{"compound": "bare In0.5Ga0.5As (110) substrate", "system": "Si atom (in ClH2Si; bonded to 2 H and Cl, and to As of the surface) of reacted SiH2Cl2 (split into ClH2Si (on As) and Cl (on Ga)), θ = 0.69 nm⁻²", "method": "HSE06 ΔSCF on r²SCAN+rVV10 geometries", "remark": "not checked against measurements; the alloy is an ordered stand-in; other products may be lower", "Si 2p3/2 core-electron binding energy shift (ΔCEBE) from Si attached to 2 H and 2 Cl in an isolated SiH2Cl2 molecule [eV]": -2.53}
{"compound": "Cl-covered Si(100)-p(2×1) with all dimers doubly occupied (one Cl per dimer Si)", "system": "Si atom (in Cl2Si; bonded to 2 Cl, and to Cl and Si of the surface) of reacted SiCl2 (turned into Cl3Si (with Cl from the slab, on Si)), θ = 0.85 nm⁻²", "method": "r²SCAN ΔSCF on r²SCAN+rVV10 geometries", "remark": "not checked against measurements; other products may be lower", "Si 2p3/2 binding energy shift relative to Si bonded to 2 Cl in gas-phase SiCl2 [eV]": -1.53, "initial-state contribution to the silicon 2p3/2 chemical shift from silicon with 2 bonded chlorine neighbours in SiCl2 vapour [eV]": 1.01, "electronic relaxation part of the silicon 2p3/2 XPS shift, referenced to Si attached to 2 Cl in SiCl2 vapour [eV]": -2.54}
{"compound": "SH- and H-passivated Ge(100)-2×1 (one of each per dimer, SH lining one side of the row and H the other)", "system": "Si atom (in SiH3; bonded to 3 H, and to S of the surface) of the adsorbed product of the step S-H* + SiH3(NiPr2) → S-SiH3* + HNiPr2, θ = 0.78 nm⁻²", "method": "r²SCAN ΔSCF on r²SCAN+rVV10 geometries", "remark": "not checked against measurements; the product may have lower forms", "Si 2p3/2 BE shift from the gas-phase SiH3(NiPr2) value for Si with bonds to 3 H and N [eV]": -0.69, "Si 2p3/2 initial-state shift with respect to Si bound to 3 H and N in the gas-phase SiH3(NiPr2) molecule [eV]": 1.26, "final-state part of the Si 2p3/2 binding-energy shift vs. Si bonded to 3 H and N in gas-phase SiH3(NiPr2) [eV]": -1.95}
{"compound": "hydroxylated anatase TiO2(001) surface (4.7 terminal OH/nm²)", "system": "Si atom (in SiH3; bonded to 3 H, and to O of the surface) of the adsorbed product of the step O-H* + SiH3(NiPr2) → O-SiH3* + HNiPr2, θ = 0.78 nm⁻²", "method": "PBEsol ΔSCF on r²SCAN+rVV10 geometries", "remark": "not checked against measurements; the real surface's full reconstruction is left out; the product may have lower forms", "Si 2p3/2 BE shift from the gas-phase SiH3(NiPr2) value for Si with bonds to 3 H and N [eV]": 0.20}